Calculated properties

AlBGa2Sb4 in P3m1, no. 156, biaxially strained by +1% in the (0001) plane
functional: r2SCAN
remark: without LO-TO splitting
top optical phonon: 523 cm-1